DFT results

- monoclinic HfO$_{2}$ [P2$_{1}$/c, monoclinic], Nb$_{Hf}$-Ba$_{Hf}$ pair, charge 0, spin 1/2, about C1 symmetry, nucleus: Hf with 7 O at 2.00 to 2.77 Å, 2.77 Å from the atom with the most spin: hybrid DFT (HSE06) (remark: this charge is never the stable one; the isotropic part lacks core polarization) isotropic component of the ¹⁷⁷Hf hyperfine tensor -14.9 MHz, axial part (A∥ − A$_{iso}$)/2 of the ¹⁷⁷Hf hyperfine tensor 0.33 MHz